Computed values

compound, space group, theory, density of states within about 0.2 eV of the Fermi energy [states/eV per atom], degree of spin polarisation around EF [%], highest spin moment of any atom [Bohr magnetons], magnetocrystalline anisotropy per atom (positive favours an easy axis over an easy plane) [meV atom⁻¹], MAE per unit volume (positive for easy-axis anisotropy) [MJ/m³], M_orb for the most magnetic atomic species [Bohr magnetons]
RuNi3Cu4, "P-4m2, tetragonal", DFT (PBEsol), 1.145, -21.33, 0.918, 0.071, 1.008, 0.027